Simulation summary

Ca2MgNi4P3 (space group P-4m2, tetragonal) by r²SCAN → permittivity at 633 nm (ε1) -2.3, permittivity at 633 nm (ε2) 13
LiCa2Pt4Ge3 (space group P-4m2, tetragonal) by r²SCAN → permittivity at 633 nm (ε1) -6.8, permittivity at 633 nm (ε2) 12
NbZnGa (space group P4/nmm, tetragonal) by r²SCAN → permittivity at 633 nm (ε1) 7.0, permittivity at 633 nm (ε2) 21
La8Ir3PtAu4 (space group R-3m, rhombohedral) by r²SCAN → permittivity at 633 nm (ε1) -14, permittivity at 633 nm (ε2) 16
MgHf2Zr (space group P4/mmm, tetragonal) by r²SCAN → permittivity at 633 nm (ε1) -7.6, permittivity at 633 nm (ε2) 20
NdAgPb (space group P6_3mc, hexagonal) by r²SCAN → permittivity at 633 nm (ε1) 3.3, permittivity at 633 nm (ε2) 28
NbRu2Au (space group P4/mmm, tetragonal) by r²SCAN → permittivity at 633 nm (ε1) 5.8, permittivity at 633 nm (ε2) 52
ThTiPt4Al2 (space group R-3m, rhombohedral) by r²SCAN → permittivity at 633 nm (ε1) -1.6, permittivity at 633 nm (ε2) 22
CaPd4Ag8 (space group I4/mmm, tetragonal) by r²SCAN → permittivity at 633 nm (ε1) -6.2, permittivity at 633 nm (ε2) 11
BaLa2ScO5 (space group Immm) by r²SCAN → permittivity at 633 nm (ε1) 3.2, permittivity at 633 nm (ε2) 1.8
Hf2Cu3Ga4 (space group Cmce, orthorhombic) by r²SCAN → permittivity at 633 nm (ε1) -3.1, permittivity at 633 nm (ε2) 21
Ta2NbAl (space group P4/mmm, tetragonal) by r²SCAN → permittivity at 633 nm (ε1) 6.5, permittivity at 633 nm (ε2) 28